DFT results

According to HSE06 ΔSCF on r2SCAN+rVV10 geometries, an N atom (bonded to 2 C and Zr; one of 2 alike) of intact adsorbed ZrCp(NMe2)3 on amorphous HfO2 with 6.7 OH per nm² (coverage 0.84 per nm²) (remark: not checked against measurements; one small patch, and a learned potential made the glass; a bond of the surface opens) has a N 1s core-level binding-energy shift relative to N bonded to 2 C and Zr in gaseous ZrCp(NMe2)3, averaged over 3 such atoms of -0.81 eV.

At the PBEsol ΔSCF on r2SCAN geometries level, gallium at the aluminum position neighboring yttrium at the aluminum position in aluminum nitride (charge 0, atom: N with 2 Al at 1.86 Å, 1 Ga at 1.93 Å and 1 Y at 2.19 Å, 1.9 Å from the defect) (remark: such values missed their lab check) shows a N 1s BE shift vs. pristine crystal of -0.31 eV.

According to HSE06 ΔSCF on r2SCAN+rVV10 geometries, an N atom (in C7H12HfNO; bonded to 2 C and Hf) of the adsorbed product of the step O-Hf(C5H5)(NMe2)2* + H2O → O-Hf(C5H5)(NMe2)(OH)* + HNMe2 (earlier: HfCp(NMe2)3 binds at O-H and loses NMe2 as HNMe2) on (101)-oriented α-cristobalite SiO₂ with a single-silanol surface concentration of 4.9 × 10¹⁴ cm⁻² (coverage 0.61 × 10¹⁴ cm⁻²) (remark: not checked against measurements; the product may have lower forms) has a N 1s CLS referenced to N bonded to 2 C and Hf in free CpHf(NMe2)3, average of 3 like atoms of 0.63 eV.

According to r2SCAN ΔSCF, boron at the gallium position neighboring zinc at the gallium position in gallium nitride (charge -1, atom: N with 1 B at 1.59 Å, 2 Ga at 1.96 to 1.97 Å and 1 Zn at 2.08 Å, 1.6 Å from the defect) (remark: such values missed their lab check) has a N 1s BE shift vs. pristine crystal of -0.63 eV, a N 1s initial-state CLS vs. defect-free bulk of -0.67 eV and a final-state term of the N 1s CLS (referenced to the defect-free bulk) of 0.04 eV.